| Crystal | Symmetry | System | Functional | Remark | Surface energy [J/m2] |
|---|---|---|---|---|---|
| AlTiZr(11-24) slab | P6_3/mmc, No. 194 | - | r2SCAN meta-GGA | - | 1.90 |
| Hf6CN2(10-1) slab | C2/m, No. 12 | - | r2SCAN meta-GGA | - | 1.92 |
| V6CN2(11-21) slab | P-31m, No. 162 | - | r2SCAN meta-GGA | - | 2.64 |
| LaLuO3 (lanthanum lutetium oxide) | Pnma, No. 62 | (100)-oriented surface | r2SCAN meta-GGA | - | 1.18 |
| Ba3SeO6(21-31) slab | R-3, No. 148 | - | r2SCAN meta-GGA | - | 0.72 |
| Cd2Rb2O3(100) slab | P2_1/c, No. 14 | - | r2SCAN meta-GGA | - | 0.51 |
| Zr2ON2(001) slab | C2/m, No. 12 | - | r2SCAN meta-GGA | - | 1.48 |
| DyRhSb | Pnma | (101) surface | r2SCAN meta-GGA | - | 1.14 |
| GaPtZr(101) slab | Pnma, No. 62 | - | r2SCAN meta-GGA | - | 1.60 |
| Nb2Ti3C4(001) slab | C2/m, No. 12 | - | r2SCAN meta-GGA | - | 2.49 |
| ZnNi3La3(041) slab | Cmcm, No. 63 | ISPIN = 1 | r2SCAN meta-GGA | - | 0.95 |
| PbBiO5As(11-1) slab | C2/m, No. 12 | - | r2SCAN meta-GGA | - | 0.33 |
| Pt7Rh16Ru(021) slab | Cm, No. 8 | - | r2SCAN meta-GGA | - | 2.51 |
| P4O9 (tetraphosphorus nonaoxide) | R-3c, No. 167 | (02-21)-oriented surface | r²SCAN+rVV10 | - | 0.26 |
| W7Ti(102) slab | P4/mmm, No. 123 | - | r2SCAN meta-GGA | - | 3.67 |
| MnNbGe(10-10) slab | P-62m, No. 189 | - | r2SCAN meta-GGA | - | 2.04 |
| Cu3Te2(102) slab | P4mm, No. 99 | - | r2SCAN meta-GGA | - | 0.27 |
| Nb7Ti(100) slab | I4/mmm, No. 139 | - | DFT (PBEsol) | - | 2.26 |
| InHg2CuS4(100) slab | Pmn2_1, No. 31 | - | r²SCAN+rVV10 | - | 0.47 |
| CrBi31O32Se16(111) slab | Cmm2, No. 35 | - | r2SCAN meta-GGA | - | 0.51 |
| SrMg3Ga2 | C2/m | (100) surface | r2SCAN meta-GGA | - | 0.75 |
| SnTiCo2(110) slab | P4/mmm, No. 123 | - | r2SCAN meta-GGA | - | 1.34 |
| Ga2VTi3N2(01-11) slab | P3m1, No. 156 | - | r2SCAN meta-GGA | - | 1.93 |
| SnHgCuAgTe4(102) slab | I-4, No. 82 | - | r2SCAN meta-GGA | - | 0.31 |
| DyMnOs | Imma | (011) surface | r2SCAN meta-GGA | - | 1.79 |
| Mn6SmGe6(10-11) slab | P6/mmm, No. 191 | - | RPBE | - | 1.28 |
| Mg16Sn8Ge8BiP31(001) slab | P1, No. 1 | - | r2SCAN meta-GGA | may be polar | 0.88 |
| Nd3FeO6 | Cmc21 | (221) surface | r2SCAN meta-GGA | may be polar | 1.06 |
| NbNdCa2O6(111) slab | Pc, No. 7 | - | r2SCAN meta-GGA | - | 1.20 |
| Sn2Te3 | Pnma | (103) surface | r²SCAN+rVV10 | perhaps lowered by a distortion | 0.47 |
| BaPd3Zn2 | P6/mmm | (10-11) surface | r2SCAN meta-GGA | - | 1.14 |
| Nb5Ta2Ti4(012) slab | P-1, No. 2 | - | r2SCAN meta-GGA | - | 2.18 |